Q: What does B3LYP-D4/C-PCM with 12 explicit outer waters give for the aqueous [Ba(C2H7O7P2)(H2O)6]⁺ ion (dodecahedral, singlet, ligand bound by 2 phosphoryl O, protonated at alcohol O and phosphoryl O ×3; ligand, in any protonation state: 1-hydroxyethane-1,1-diphosphonate)?
A: The avg. d(Ba–O_phosphoryl) is 2.721 Å, the mean Ba–O(water) bond distance is 2.863 Å, the total number of HBs donated to the outer solvating waters is 9 and the count of accepted hydrogen bonds from outer-sphere water is 8.